Calculated properties

When the (131) monoclinic Mg6S5Se surface (No. 12) is calculated with DFT-r2SCAN, the ionization potential is 5.7 eV.

We ran DFT-HSE06 on monoclinic Ca2IrO6Ru (No. 14) and found that its total magnetic moment per atom is 0.3 Bohr magnetons per atom.

When triclinic Cu3H2Mo2O10 (No. 2) is calculated with r²SCAN+U, the bulk elastic modulus is 40 GPa.

When marcasite-type As2Ru (No. 58) is calculated with DFT-r2SCAN, the total magnetic moment per atom is 0.0 Bohr magnetons per atom.

When orthorhombic MoP2 (No. 36) is calculated with DFT-r2SCAN, the mass per unit volume is 5.92 g/cm³, the E_hull (compound itself excluded from the hull) is -21 meV atom⁻¹, the E_coh is 4.69 eV atom⁻¹ and the total DOS at the Fermi energy is 0.17 per eV per atom.

When C4O2S4 (P21/c) is calculated with DFT-HSE06, the calculated E_gap is 3.4 eV.

When the (010) orthorhombic BiFNb2O6 surface (No. 74) is calculated with DFT-r2SCAN (remark: perhaps lowered by a distortion), the specific surface energy is 0.6 J/m².

When Fe2Mo Laves phase is calculated with DFT-r2SCAN, the mean atomic volume is 13 Å³/atom.